First-principles data

r2SCAN+U+rVV10 gives tetragonal HgCu₂O₄ (space group I4₁/a) a density ρ of 8.50 g/cm3 and an E_hull (compound itself excluded from the hull) of 53 meV/atom.

r2SCAN+rVV10 gives rhombohedral Pd₃BaO₇ (space group R-3) a density ρ of 5.77 g/cm3, an E_hull (compound itself excluded from the hull) of 53 meV/atom and an atomisation energy per atom of 4.24 eV per atom.

r2SCAN meta-GGA gives trigonal Ni₂GeTe (space group P3m1) a density ρ of 7.50 g/cm3, an E_hull (compound itself excluded from the hull) of 27 meV/atom, an atomisation energy per atom of 4.09 eV per atom and a DOS(EF) of 0.47 per eV per atom.

r2SCAN meta-GGA gives Rh2Al5 (space group Ibam) a density ρ of 5.48 g/cm3, an E_hull (compound itself excluded from the hull) of 109 meV/atom, an atomisation energy per atom of 4.81 eV per atom and a DOS(EF) of 0.29 per eV per atom.

r2SCAN meta-GGA predicts that Ru5Os3PdPt (space group R3m) has a density ρ of 16.37 g/cm3, an E_hull (compound itself excluded from the hull) of 17 meV/atom, an atomisation energy per atom of 6.56 eV per atom and a DOS(EF) of 0.89 per eV per atom.

r2SCAN meta-GGA predicts that monoclinic Ni₆TiZr₅SiAs₅ (space group P2₁/m) has a density ρ of 7.75 g/cm3, an atomisation energy per atom of 5.38 eV per atom and a DOS(EF) of 0.513 per eV per atom.

r2SCAN meta-GGA predicts that Li2TcO3F3 (space group P31m) has a density ρ of 3.81 g/cm3, an E_hull (compound itself excluded from the hull) of -1 meV/atom and an atomisation energy per atom of 4.59 eV per atom.

r2SCAN+rVV10 predicts that In7BAs8S32 (space group P-4) has a density ρ of 3.41 g/cm3 and an atomisation energy per atom of 3.37 eV per atom.

r2SCAN+rVV10 gives rhombohedral Sc₃KS₄ (space group R-3m) a density ρ of 3.15 g/cm3, an E_hull (compound itself excluded from the hull) of 10 meV/atom, an atomisation energy per atom of 5.33 eV per atom and a DOS(EF) of 0.41 per eV per atom.

r2SCAN meta-GGA predicts that orthorhombic IrNiBa (space group Imma) has a density ρ of 11.18 g/cm3, an E_hull (compound itself excluded from the hull) of 185 meV/atom, an atomisation energy per atom of 4.63 eV per atom and a DOS(EF) of 0.53 per eV per atom.

r2SCAN meta-GGA gives SrPd2As2 (space group P4/mmm) a density ρ of 7.39 g/cm3, an E_hull (compound itself excluded from the hull) of 18 meV/atom, an atomisation energy per atom of 3.97 eV per atom and a DOS(EF) of 0.26 per eV per atom.

r2SCAN meta-GGA predicts that NbMo6S8 (space group P-1) has a density ρ of 5.48 g/cm3, an E_hull (compound itself excluded from the hull) of 44 meV/atom, an atomisation energy per atom of 5.07 eV per atom and a DOS(EF) of 0.30 per eV per atom.

r2SCAN meta-GGA predicts that SnMo6S8 (space group R-3) has a density ρ of 5.57 g/cm3, an E_hull (compound itself excluded from the hull) of 29 meV/atom, an atomisation energy per atom of 4.80 eV per atom and a DOS(EF) of 0.70 per eV per atom.

r2SCAN meta-GGA predicts that monoclinic HfLaO₃F (space group Cc) has a density ρ of 7.46 g/cm3, an E_hull (compound itself excluded from the hull) of 62 meV/atom and an atomisation energy per atom of 7.21 eV per atom.

optB86b-vdW predicts that Bi5InO6(NO3)4F2 (space group P2) has a density ρ of 6.59 g/cm3 and an E_hull (compound itself excluded from the hull) of 27 meV/atom.

r2SCAN meta-GGA predicts that orthorhombic ThCuCsTe₃ (space group Cmcm) has a density ρ of 6.03 g/cm3 and an atomisation energy per atom of 4.10 eV per atom.

vdW-DF3-opt2 gives rhombohedral AlCuP₂Se₆ (space group R3) a density ρ of 4.54 g/cm3 and an E_hull (compound itself excluded from the hull) of -7 meV/atom.

r2SCAN+rVV10 predicts that monoclinic SnCs₂Se₂S (space group C2/m) has a density ρ of 4.15 g/cm3, an E_hull (compound itself excluded from the hull) of 0 meV/atom and an atomisation energy per atom of 3.38 eV per atom.

r2SCAN meta-GGA predicts that Pm2O3 (space group P-3m1) has a density ρ of 7.48 g/cm3 and an E_hull (compound itself excluded from the hull) of 12 meV/atom. Experiment gives it a density of 7.53 g/cm³ (hexagonal).

r2SCAN meta-GGA gives ThPdSn (space group Pnma) (no spin) a density ρ of 10.65 g/cm3, an atomisation energy per atom of 5.27 eV per atom and a DOS(EF) of 0.567 per eV per atom.

r2SCAN+rVV10 predicts that cubic CsH (space group Pm-3m) has a density ρ of 4.16 g/cm3, an E_hull (compound itself excluded from the hull) of -78 meV/atom and an atomisation energy per atom of 1.86 eV per atom. When CsH (Fm-3m) is measured, the cohesive energy is 82.7 kcal/mol (298 K). When CsH (cubic, Fm-3m) is measured, the density is 3.41 g/cm³.

r2SCAN meta-GGA predicts that trigonal Pd₆S (space group P-3m1) has a density ρ of 9.85 g/cm3, an E_hull (compound itself excluded from the hull) of 113 meV/atom, an atomisation energy per atom of 3.97 eV per atom and a DOS(EF) of 1.07 per eV per atom.

r2SCAN meta-GGA predicts that rhombohedral Pt₄K₂H (space group R3m) has a density ρ of 11.70 g/cm3, an atomisation energy per atom of 4.08 eV per atom and a DOS(EF) of 0.283 per eV per atom.

r2SCAN meta-GGA gives monoclinic Ti₄ScN₄ (space group C2/c) a density ρ of 4.94 g/cm3, an E_hull (compound itself excluded from the hull) of 24 meV/atom, an atomisation energy per atom of 6.49 eV per atom and a DOS(EF) of 0.42 per eV per atom.

r2SCAN+rVV10 predicts that trigonal GaAs (space group P31m) has a density ρ of 5.20 g/cm3, an E_hull (compound itself excluded from the hull) of 61 meV/atom and an atomisation energy per atom of 3.43 eV per atom. Experiment gives GaAs (F-43m) a cohesive energy of 3.17 eV per atom (enthalpy of atomisation). Experiment gives GaAs (zincblende, F-43m) a density of 5.32 g/cm³ (300 K).

r2SCAN meta-GGA predicts that orthorhombic LuBaHO₂ (space group Imma) has a density ρ of 7.35 g/cm3, an E_hull (compound itself excluded from the hull) of 46 meV/atom and an atomisation energy per atom of 5.50 eV per atom.

r2SCAN0 gives orthorhombic NiCa₁₅O₁₆ (space group Immm) a density ρ of 3.57 g/cm3 and an E_hull (compound itself excluded from the hull) of 26 meV/atom.

r2SCAN meta-GGA predicts that orthorhombic Sc₂LaSrO₅F (space group Cmc2₁) has a density ρ of 5.12 g/cm3, an E_hull (compound itself excluded from the hull) of 49 meV/atom and an atomisation energy per atom of 6.67 eV per atom.

r2SCAN meta-GGA predicts that monoclinic Nb₇S₃ (space group C2/m) (ISPIN = 1) has a density ρ of 7.10 g/cm3, an atomisation energy per atom of 6.01 eV per atom and a DOS(EF) of 0.632 per eV per atom.

r2SCAN meta-GGA predicts that MnPaU3N8 (space group I4mm) has a density ρ of 11.58 g/cm3, an E_hull (compound itself excluded from the hull) of 36 meV/atom and an atomisation energy per atom of 6.47 eV per atom.

r2SCAN meta-GGA predicts that Nb2Ru5SiB2 (space group P4/mbm) has a density ρ of 9.85 g/cm3, an E_hull (compound itself excluded from the hull) of -128 meV/atom, an atomisation energy per atom of 6.79 eV per atom and a DOS(EF) of 0.33 per eV per atom.

r2SCAN meta-GGA gives rhombohedral Sn₂Ca₈Te₉ (space group R-3m) a density ρ of 4.59 g/cm3, an E_hull (compound itself excluded from the hull) of 81 meV/atom, an atomisation energy per atom of 3.86 eV per atom and a DOS(EF) of 0.03 per eV per atom.